Simulation summary

CoSnF$_6$ (R$\bar{3}$) was studied in r2SCAN+SOC, where its largest spin moment on one atom equals 2.778 μB and its largest orbital moment on one atom, in size equals 0.090 μB.

Within DFT-PBEsol, CaMo$_2$O$_4$ (I4$_1$/amd) (+3.6% strain applied along the [100] axis) is found to have a largest spin moment on one atom of 1.148 μB, an energy relative to the unstrained cell of 14.45 meV/atom and a uniaxial stress, positive in tension of 11.17 GPa.